Computed values

Formula; Symmetry; Theory; Average volume per atom [Å^3/atom]
NiZrGe; Pnma, #62; r2SCAN+rVV10; 15.4
InAlCuSc; Pmmm, #47; DFT-HSE06; 18.1
MgSr2Ba6; Cm, #8; PET-MAD-S 1.6 (machine-learned potential); 56.0
Y8FeSb3Te4; R-3m; SevenNet-l3i5 (machine-learned potential); 29.7